Task: estimate the transition-state theory on RPBE//r2SCAN+rVV10 result for the reaction AsH* → As* + H* (decomposition of an adsorbed fragment; the group's H moves to a surface Si atom that is two bonds from its site) bridging the two atoms of one dimer (Si and Si) on otherwise bare Si(001)-(2×1) (2.36 nm² slab cell) (remark: r2SCAN+rVV10 missed its lab check on barriers; a spin crossing wasn't calculated; the path was followed in a higher electronic state).
Answer: log10 of the rate coefficient for crossing the barrier, in s⁻¹, at 400 °C 7.6, log10 of the rate coefficient for crossing the barrier, in s⁻¹, at 600 °C 8.8, log10 of the rate coefficient for crossing the barrier, in s⁻¹, at 800 °C 9.6 and log10 of the rate coefficient for crossing the barrier, in s⁻¹, at 1000 °C 10.1

Task: estimate the transition-state theory on rev-vdW-DF2//r2SCAN+rVV10 result for the reaction O-H* + SiMe3(NEt2) → O-SiMe2(NEt2)* + CH4 (first ligand exchange) on hydroxylated (101) surface of α-cristobalite SiO2, 4.9 OH nm⁻², all single silanols (1.63 nm² slab cell) (remark: r2SCAN+rVV10 missed its lab check on barriers).
Answer: common logarithm of the rate constant in s⁻¹ for the adsorbed reactant to cross the barrier at 100 °C -11.5, common logarithm of the rate constant in s⁻¹ for the adsorbed reactant to cross the barrier at 200 °C -6.3, common logarithm of the rate constant in s⁻¹ for the adsorbed reactant to cross the barrier at 300 °C -2.9 and common logarithm of the rate constant in s⁻¹ for the adsorbed reactant to cross the barrier at 400 °C -0.5